Simulation summary

Crystal & Symmetry & Method & Calculated band gap E$_g$ [eV] \\
\hline
tetragonal YAl$_3$ & I4/mmm & DFT-r2SCAN & 0.00 \\